We ran PET-OMat-S (machine-learned potential) on the (101) surface of Ti5Sb3 in I4/mcm (9.6 Å film) and found that its specific surface energy is 0.87 J/m².
We ran PET-OMat-S (machine-learned potential) on Ti3FeN(110) in Cmcm, orthorhombic (8.6 Å thick film) and found that its specific surface energy is 2.12 J/m².
When Ca2Pd2Au3(110) in C2/m, monoclinic (12.0 Å thick film) is calculated with HSE06 (remark: doubtful: it includes the strain energy of another functional's geometry), the specific surface energy is 1.01 J/m².
We ran SevenNet-l3i5 (machine-learned potential) on Ta2AlC(11-20) in R3m, rhombohedral (7.7 Å thick film) and found that its specific surface energy is 2.25 J/m².
We ran r2SCAN+SOC on the (10-11) surface of WRh3 in P63/mmc (15.9 Å film) (remark: doubtful: it includes the strain energy of another functional's geometry) and found that its specific surface energy is 3.06 J/m².
We ran MEAM (force field) on Pd5Ni7(100) in C2/m, monoclinic (11.7 Å thick film) and found that its specific surface energy is 1.61 J/m².
When CoNi2Cu(110) in P4/mmm, tetragonal (7.0 Å thick film) is calculated with HSE12s (remark: doubtful: it includes the strain energy of another functional's geometry), the specific surface energy is 0.68 J/m².
We ran r²SCAN on Zr2PdSi2(100) in Immm, orthorhombic (7.6 Å thick film) and found that its specific surface energy is 2.23 J/m².
When the (001) surface of Pd7Cu4In in P-1 (19.8 Å film) is calculated with r²SCAN, the specific surface energy is 1.54 J/m².
We ran HSE06 on the (11-20) surface of Au2SnBi in P-6m2 (8.9 Å film) (remark: doubtful: it includes the strain energy of another functional's geometry) and found that its specific surface energy is 0.55 J/m².
When MgY6Ru5(001) in Immm, orthorhombic (7.2 Å thick film) is calculated with r²SCAN, the specific surface energy is 1.70 J/m².
When Ir4Zn5(110) in I4/mmm, tetragonal (22.5 Å thick film) is calculated with PET-OMat-S (machine-learned potential), the specific surface energy is 2.01 J/m².
When the (010) surface of HgGa2Se2 in C2/m (3.7 Å film) is calculated with HSE06 (remark: doubtful: it includes the strain energy of another functional's geometry), the specific surface energy is 0.36 J/m².
We ran r2SCAN+D3(BJ)-ATM on Y3CuAl5(10-10) in P-62m, hexagonal (18.1 Å thick film) and found that its specific surface energy is 1.50 J/m².
We ran AM05 on YRh2GaSi(100) in P4/nmm, tetragonal (4.1 Å thick film) (remark: doubtful: it includes the strain energy of another functional's geometry) and found that its specific surface energy is 1.69 J/m².
We ran PBEsol on the (11-20) surface of ZrAuGa in P63mc (4.4 Å film) and found that its specific surface energy is 1.65 J/m².